formula; space group; method; result
TaRe2B; Cmcm; r2SCAN; "volumetric mass density 17.93 g/cm³; energy above the lowest-energy combination of other phases 20 meV atom⁻¹; crystal binding energy relative to isolated atoms 7.78 eV atom⁻¹; total DOS at the Fermi energy 0.25 per eV per atom"
Li3Al; Pm-3m; r2SCAN; net spin moment 0.00 μB per atom
Cd2ZnSe2S; Cmc21; HSEsol; low-frequency dielectric constant 9.0
InSnGeTe3; P3m1; r2SCAN; bulk modulus B_0 44 GPa